crystal & system & theory & remark & distance from Mo to its nearest atom [Å] \\
\hline
an extra Mo atom in amorphous GeSe & charge +3, mean over cells' lowest sites & DFT-r2SCAN & this method missed its lab check; a learned potential made the glass & 2.56 \\